compound, method, density ρ [g/cc], atomic density (N) [atoms/nm³], cation coordination number (average)
a-Si18.6Y17Ta3.1O42.9N18.4, a learned potential, 4.442, 75.518, 5.273